Computed values

TaPd6Zn (space group P4/mmm) was studied in DFT-r2SCAN, where its nearest-neighbour Pd–Pd distance equals 2.74 Å, its distance between the nearest tantalum and palladium atoms equals 2.74 Å and its distance between the nearest palladium and zinc atoms equals 2.77 Å.

Ba3Mg2In (space group Cmmm) was studied in DFT-r2SCAN, where its distance between the nearest barium and indium atoms equals 3.66 Å and its distance between the nearest barium and magnesium atoms equals 3.76 Å.